Computed values

Within r²SCAN, Nb2CrRu [P4/mmm] is found to have a bare plasma frequency ωpl of 4.15 eV, an rms electron group velocity at EF of 5.37 ×10⁵ m/s, a ρ0 × λ of 16.6 ×10⁻¹⁶ Ω m², a minimum unscreened plasma frequency of 3.92 eV, a ħω_p (max) of 4.26 eV and an electrical resistivity times electron mean free path (ρ·λ) for transport along the best axis of 16.0 ×10⁻¹⁶ Ω m².

Mg3Pd2In2 [R-3m] was studied in r²SCAN, where its bare plasma frequency ωpl equals 6.30 eV, its rms electron group velocity at EF equals 10.6 ×10⁵ m/s, its ρ0 × λ equals 13.7 ×10⁻¹⁶ Ω m², its minimum unscreened plasma frequency equals 3.49 eV, its ħω_p (max) equals 7.31 eV and its electrical resistivity times electron mean free path (ρ·λ) for transport along the best axis equals 10.4 ×10⁻¹⁶ Ω m².

Within r²SCAN, Sr4MgIn [P4/mmm] is found to have a bare plasma frequency ωpl of 2.97 eV, an rms electron group velocity at EF of 5.20 ×10⁵ m/s, a ρ0 × λ of 31.2 ×10⁻¹⁶ Ω m², a minimum unscreened plasma frequency of 1.88 eV, a ħω_p (max) of 3.39 eV and an electrical resistivity times electron mean free path (ρ·λ) for transport along the best axis of 24.8 ×10⁻¹⁶ Ω m².

Ho6Ni2Sn [Immm] was studied in r²SCAN, where its bare plasma frequency ωpl equals 1.66 eV, its rms electron group velocity at EF equals 1.78 ×10⁵ m/s, its ρ0 × λ equals 34.8 ×10⁻¹⁶ Ω m², its minimum unscreened plasma frequency equals 1.52 eV, its ħω_p (max) equals 1.73 eV and its electrical resistivity times electron mean free path (ρ·λ) for transport along the best axis equals 30.2 ×10⁻¹⁶ Ω m².